{"compound": "(111) surface of silicon with every outermost atom terminated by a single hydrogen atom", "system": "etch step (*Si)SiH2Cl → *SiCl + SiH2(g) (SiH2 leaving), 1.15 nm² slab model", "method": "r2SCAN+rVV10", "remark": "this method missed its lab check on barriers; a lower path may exist; the products lie above the transition state; the saddle covers only part of the step; the saddle may be that of another motion", "activation barrier [eV]": 2.40, "overall barrier (largest rise from any state to a later one, desorption included) [eV]": 2.96}
{"compound": "methylated amorphous SiO2 (a model of SiOCH), with 2.8 Si-CH3 and 1.4 OH per nm², carrying the product of Ru(chd)(CO)3 → Ru(chd)(CO)2* + CO", "system": "reaction Ru(chd)(CO)2* + H2 → Ru(chd)(CO)(H2)* + CO, slab cell with a surface area of 1.45 nm²", "method": "ωB97M-V//r2SCAN+rVV10", "remark": "not checked against measurements; an approximate top, which may be no true saddle; an unconfirmed saddle; one patch of a glass that a learned potential made; the slab may have a lower form", "activation barrier (from the adsorbed state) [eV]": 1.31, "transition-state energy (relative to the separated reactants) [eV]": 1.22}